Task: estimate the r2SCAN on r2SCAN+rVV10 geometries result for a surface O atom (bonded to Si, and to Al of the adsorbate; 0.3 Å below the adsorbate-free surface's top heavy atom) beside the adsorbed product of the step O-AlMe2* + N2H4 → O-AlMe(NHNH2)* + CH4 (earlier: AlMe3 monomer binds at O-H and loses Me as CH4) on α-cristobalite SiO2(101) with 4.9 single silanols per nm² (coverage 0.61 per nm²) (remark: the product may have lower forms).
Answer: Bader charge of O (ground state) -1.63 e and Bader charge of O (with the core hole, counting its charge) -0.89 e